With PBE, we obtain for orthorhombic Rb2MnTe2 (Ibam) a formation energy per atom of -0.8 eV per atom. Calculations on orthorhombic NaBeP (Pnma) with r2SCAN+rVV10 yield a magnetic moment of 0.0 μB per atom. With r2SCAN+U+rVV10, we obtain for monoclinic CrNbCl6 (C2) a mass per unit volume of 2.99 g/cm3 and a signed distance to the hull of all other phases (positive above) of 70 meV/atom. Calculations on tetragonal Tl2CoPdF6 (P4/mmm) with r2SCANh yield a maximum atomic magnetic moment μ_max of 2.60 Bohr magnetons and a μ_0M_s of 0.00 T. With r2SCAN+U, we obtain for monoclinic AgVF7 (C2) a calculated direct band gap of 1.06 eV. Calculations on tetragonal Cu2AlBSe4 (I-4) with HSE06 yield a calculated band-gap energy of 2.6 eV. With r2SCAN+U, we obtain for triclinic BaCo2TaO6 (P1) an atomic volume of 15 Å^3/atom. With HSE06, we obtain for 3R-AgScO2 a calculated direct band gap of 4.15 eV.